HSE06 run on monoclinic ZrO2 (P21/c), Ce on Zr's site (remark: this charge state isn't settled) finished: distance from the Ce atom to its nearest neighbour, O (charge +2) = 2.12 Å, displacement of the Ce atom from the lattice site (charge +2) = 0.20 Å